Task: estimate the LDA result for tellurium-I.
Answer: lowest optical phonon at the zone centre (negative if imaginary) 80.06 cm⁻¹

Task: estimate the PBE result for monoclinic ordered NbAs0.5P1.5 in Cm.
Answer: shortest distance from P to its first shell of neighbours 2.336 Å and longest distance from P to its first shell of neighbours 2.950 Å